First-principles data

wurtzite GaN in P63mc, P on N's site next to P on N's site, charge +1, spin 1/2, about Cs symmetry, nucleus: Ga with 3 N at 1.92 Å and 1 P at 2.29 Å, 2.29 Å from the atom with the most spin, mean of 2 alike by r2SCAN on HSE06 geometries (remark: this charge is never the stable one) => nuclear quadrupole coupling constant (NQCC) of gallium-69 23.5 MHz, spin density integrated over the atom's Voronoi cell 0.050 electrons